Computed values

LDA run on MgSn4ZnO6 [Cm], sheet, 2 layers (remark: doubtful) finished: ionization potential = 5.00 eV